DFT results

WRu3Al2 [P4/mmm] was studied in PET-OMat-S (machine-learned potential), where its bulk elastic modulus equals 220 GPa. zinc hafnium nitride (ZnHfN2) [I-42d] was studied in DFT (PBEsol), where its bulk elastic modulus equals 154 GPa.